Simulation summary

At the hybrid DFT (HSE06) level, an O-vacancy defect near the SiO2–4H-SiC(11-20) interface (0.6 Å into the amorphous SiO2 from interface 1) (remark: one site in one model; shallow levels aren't counted) shows a stable charge state q at EF = EV (4H-SiC) of 2 e and a thermodynamically stable charge state with the Fermi level at the 4H-SiC CBM of 0.00 e.